Calculated properties

c-Si, complex of gold on a lattice site and an interstitial hydrogen atom (Au_Si–H_i), -2 charge state, C_3v configuration
functional: HSE06 at r2SCAN's lattice
H-Au bond distance at the defect in the 64-site cell with one k-point: 1.616 Å